| compound | space group | case | theory | remark | theoretical band gap [eV] |
|---|---|---|---|---|---|
| tetragonal CdPb<sub>4</sub>Se<sub>2</sub>Te<sub>3</sub> | I4mm | - | mTASK | - | 0.80 |
| CsAlAsH | P3m1 | +2.4% biaxial strain in the (0001) plane | GW (G0W0 from PBE) | - | 2.35 |
| triclinic C<sub>6</sub>H<sub>5</sub>IN<sub>2</sub> | P-1 | - | DSH | - | 3.42 |
| orthorhombic C<sub>5</sub>H<sub>3</sub>I<sub>2</sub>N | Fmm2 | uniaxial strain ∥ [100]: +0.75% | DD-RSH-CAM | - | 5.43 |
| trigonal In<sub>4</sub>NPAs<sub>2</sub> | P3m1 | at p = 2 GPa | HSE06 | - | 0.00 |
| TiNbS4 | C2/m | - | LDA | - | 0.00 |
| Cd2SSe | Pmmn | - | r2SCAN | - | 0.23 |
| trigonal HfRu<sub>2</sub>VN<sub>4</sub> | P3m1 | - | PBEsol+DMFT | - | 0.00 |
| tetragonal Li<sub>10</sub>SiP<sub>2</sub>Se<sub>12</sub> | P4<sub>2</sub>mc | - | HSE06 | - | 2.45 |
| orthorhombic Ag<sub>3</sub>AsS<sub>4</sub> (silver tetrathioarsenate) | Pmn2<sub>1</sub> | - | SCAN+rVV10 | - | 0.78 |
| Ta3Cr2Mo4 | P-3m1 | - | HSE06 | - | 0.00 |
| orthorhombic CrGa<sub>2</sub>TeO<sub>8</sub> | Cmmm | - | HSE06 | - | 2.11 |
| orthorhombic MnCuIn<sub>2</sub>S<sub>4</sub> | Fmm2 | - | HSE06 | - | 0.00 |
| SnBiAs2 | R3m | - | HISS | - | 0.00 |
| trigonal MnBa<sub>2</sub>O<sub>3</sub> | P-3m1 | at p = 8 GPa | r2SCAN | doubtful: two programs disagree under PBEsol | 0.86 |
| rhombohedral Be<sub>2</sub>Cd<sub>3</sub>Se<sub>4</sub>Te | R3m | - | HSE06 | - | 0.92 |